Simulation summary

compound	symmetry	system	theory	result
Fe1 Li1 S2	P3̄m1, no. 164	shear strain of +5.4% between the [0001] and [11̄00] directions	MACE-MPA-0 (machine-learned potential)	energy relative to the unstrained cell 4.068 meV/atom; shear stress 1.610 GPa
Nb1 S7 Se1 W3	Pm, no. 6	+2% (001) biaxial strain	PBE+D3(BJ)	energy relative to the unstrained cell 11.62 meV/atom; mean in-plane stress, positive in tension 5.101 GPa
Al1 Ga1 N4 Sc2	Imm2, no. 44	uniaxially strained by +0.5% along [010]	MACE-MPA-0+D3(BJ) (machine-learned potential)	energy relative to the unstrained cell 0.219 meV/atom; uniaxial stress, positive in tension 1.364 GPa
rutile SnO₂	-	uniaxially strained by -0.75% along [100]	GGA-PBEsol	energy relative to the unstrained cell 0.261 meV/atom; uniaxial stress, positive in tension -0.836 GPa